At the hybrid DFT (HSE06) level, Mg3GeO [Pm-3m] shows a Voigt–Reuss–Hill shear modulus of 67.95 GPa, a Young's modulus E in the Hill approximation of 161.3 GPa, an elastic stiffness constant C11 of 176.4 GPa, an elastic stiffness constant C12 of 40.79 GPa, an elastic stiffness constant C44 of 68.06 GPa and a Poisson's ratio ν_H in the Hill approximation of 0.187.
At the DFT (PBEsol) level, tetragonal O4 Rb2 Te1 [I-42m, #121] shows a Voigt–Reuss–Hill shear modulus of 2.99 GPa, a Young's modulus E in the Hill approximation of 8.44 GPa, an elastic stiffness constant C11 of 25.02 GPa, an elastic stiffness constant C12 of 16.12 GPa and an elastic stiffness constant C13 of 13.76 GPa.
According to PET-OMat-S (machine-learned potential), ZrIn2Si [I4/mmm] has a Voigt–Reuss–Hill shear modulus of 17.96 GPa, a Young's modulus E in the Hill approximation of 49.97 GPa, an elastic stiffness constant C11 of 113.4 GPa, an elastic stiffness constant C12 of 73.99 GPa, an elastic stiffness constant C13 of 58.95 GPa and an elastic stiffness constant C33 of 89.52 GPa.
According to DFT (PBEsol), Rb2TaSCl5 [I4mm] has a Voigt–Reuss–Hill shear modulus of 6.85 GPa, a Young's modulus E in the Hill approximation of 17.49 GPa, an elastic stiffness constant C11 of 27.18 GPa, an elastic stiffness constant C12 of 5.69 GPa and an elastic stiffness constant C13 of 8.63 GPa.
According to SevenNet-0 (machine-learned potential), Mg3AlN3 [P4/mmm] has a Voigt–Reuss–Hill shear modulus of 47.63 GPa, a Young's modulus E in the Hill approximation of 125.0 GPa, an elastic stiffness constant C11 of 246.7 GPa, an elastic stiffness constant C12 of 71.61 GPa, an elastic stiffness constant C13 of 32.18 GPa and an elastic stiffness constant C33 of 237.5 GPa.
According to PET-OMat-S (machine-learned potential), tetragonal Ag4 Ni1 [I4/m, #87] has a Voigt–Reuss–Hill shear modulus of 24.51 GPa, a Young's modulus E in the Hill approximation of 68.05 GPa, an elastic stiffness constant C11 of 129.0 GPa, an elastic stiffness constant C12 of 79.09 GPa, an elastic stiffness constant C13 of 95.80 GPa and an elastic stiffness constant C33 of 114.8 GPa.
According to N12, rhombohedral Cd1 Hg6 Se5 Te2 [R3m, #160] has a Voigt–Reuss–Hill shear modulus of 14.48 GPa, a Young's modulus E in the Hill approximation of 39.03 GPa, an elastic stiffness constant C11 of 66.81 GPa, an elastic stiffness constant C12 of 32.82 GPa, an elastic stiffness constant C13 of 28.40 GPa and an elastic stiffness constant C33 of 72.68 GPa.
According to MACE-MPA-0+D3(BJ) (machine-learned potential), orthorhombic Ba1 O6 Pb1 Zr2 [Imm2, #44] has a Voigt–Reuss–Hill shear modulus of 61.76 GPa, a Young's modulus E in the Hill approximation of 161.2 GPa, a highest phonon frequency at q = 0 for the cell used in the calculation of 755.3 cm^-1, a Poisson's ratio ν_H in the Hill approximation of 0.305, an isotropic aggregate V_P of 5.615 km s⁻¹ and a transverse sound velocity v_t of the polycrystalline aggregate of 2.972 km s⁻¹.
At the Stillinger-Weber (force field) level, monoclinic Cd3 Hg3 S2 Se2 Te2 [Cm, #8] shows a Voigt–Reuss–Hill shear modulus of 22.81 GPa, a Young's modulus E in the Hill approximation of 59.65 GPa, a highest phonon frequency at q = 0 for the cell used in the calculation of 342.8 cm^-1, a Cd₃Hg₃Se₂Te₄–Cd₃Hg₃Se₂S₄ mixing energy (Cm endmembers as reference) of 10.76 meV atom⁻¹, a Poisson's ratio ν_H in the Hill approximation of 0.308 and an isotropic aggregate V_P of 3.465 km s⁻¹.
At the MACE-MPA-0 (machine-learned potential) level, orthorhombic Cu3 Pd3 V2 [C222, #21] (remark: not the ground state) shows a Voigt–Reuss–Hill shear modulus of 68.69 GPa, a Young's modulus E in the Hill approximation of 179.1 GPa, a highest phonon frequency at q = 0 for the cell used in the calculation of 216.3 cm^-1, a Poisson's ratio ν_H in the Hill approximation of 0.304, an isotropic aggregate V_P of 5.135 km s⁻¹ and a transverse sound velocity v_t of the polycrystalline aggregate of 2.725 km s⁻¹.
At the PET-OMat-S+D3(BJ) (machine-learned potential) level, monoclinic Ca6 S1 Se5 [C2/m, #12] shows a Voigt–Reuss–Hill shear modulus of 36.53 GPa, a Young's modulus E in the Hill approximation of 89.99 GPa, a highest phonon frequency at q = 0 for the cell used in the calculation of 263.3 cm^-1, a Poisson's ratio ν_H in the Hill approximation of 0.232, an isotropic aggregate V_P of 5.306 km s⁻¹ and a transverse sound velocity v_t of the polycrystalline aggregate of 3.136 km s⁻¹.
At the PET-MAD-S 1.6 (machine-learned potential) level, tetragonal Cs1 In2 Na1 Si2 [P4mm, #99] shows a Voigt–Reuss–Hill shear modulus of 10.90 GPa, a Young's modulus E in the Hill approximation of 27.91 GPa, an elastic stiffness constant C11 of 43.48 GPa, an elastic stiffness constant C12 of 17.68 GPa, an elastic stiffness constant C13 of 12.69 GPa and an elastic stiffness constant C33 of 25.78 GPa.